{"compound": "Sm16AsS15", "space_group": "Pmmm", "method": "PBEsol", "energy to promote an f electron to empty band states (Hubbard-I limit) [eV]": 6.2}